Q: What does MACE-MPA-0 (machine-learned potential) give for ordered Mg₀.₂₅Cd₀.₂₅Hg₀.₂₅Zn₀.₂₅S (I-4)?
A: The speed of sound (shear waves, polycrystal) is 2.070 km s⁻¹ and the θ_D^el is 240.1 K.

Task: estimate the r²SCAN-L result for a Te substitutional on Cu in stannite Cu₂ZnGeSe₄ (1-in-10 replacement).
Answer: calculated HOMO-LUMO energy gap ΔE_HL 0.000 eV

Q: What does LDA give for the (11-20) surface of VMoC (P3m1) (7.4 Å film)?
A: The electronic density of states near the Fermi level (within about 0.2 eV) is 0.942 states/eV per atom.

Task: estimate the PBEsol+D3(BJ) result for a Te substitutional on Cl (site 1 of 3) in CsAlCl₄ (Pnma) (1-in-32 replacement) (remark: doubtful: it includes the strain energy of another functional's geometry).
Answer: energy of substitution 3.87 eV

Q: What does HSE06 give for the (110) surface of La3InGe (Fmmm) (11.6 Å film)?
A: The electronic density of states near the Fermi level (within about 0.2 eV) is 0.711 states/eV per atom.

Task: estimate the GGA-PBEsol result for the (111) surface of Cr₂Pt₆B (Fm-3m) (13.8 Å thick layer).
Answer: magnetic moment per atom 0.74 μ_B/atom

Q: What does GGA-PBEsol give for a neutral C vacancy defect in MoSiC₂ (P-4m2) (32-atom cell, chemical potentials of the pure elements)?
A: The ΔE_f is 0.15 eV.

Q: What does r²SCAN+D3(BJ) give for a P substitutional on S (next to 1 Ca and 3 Mo) in CaMo₆S₈ (R-3) (1-in-16 replacement)?
A: The electronic density of states near the Fermi level (within about 0.4 eV) is 0.508 states/eV per atom.